DFT results

Crystal; System; Functional; Lowest Γ-point phonon frequency excluding acoustic modes (imaginary reported as negative) [cm^-1]
Heusler MnCo₂Sn; -3% biaxial strain in the (001) plane; r²SCAN; 197.7